Simulation summary

- orthorhombic TiCu$_4$ (No. 62): r²SCAN Fermi-level DOS projected onto Ti 3d orbitals (per eV per Ti atom) 1.20, Fermi-level DOS projected onto Cu 3d orbitals (per eV per Cu atom) 0.099
- MoNiIr2 (Pmmn): r²SCAN d$_{NN}$(Mo–Ir) 2.63 Å, d$_{NN}$(Ni–Ir) 2.63 Å
- orthorhombic In$_2$WO$_6$ (No. 19): r²SCAN n-type DOS effective mass 2.4 m_e, effective density of states in the conduction band at room temperature 9.1e+19 cm^-3, splitting between the lowest and second-lowest conduction bands 0.00 eV, effective mass of holes 7.6 m_e, valence band DOS mass 11 m_e, effective density of states for holes at room temperature 8.7e+20 cm^-3
- rhombohedral Ba$_2$SbAt (No. 166): r²SCAN+SOC E$_g$ (r2SCAN+SOC) 1.12 eV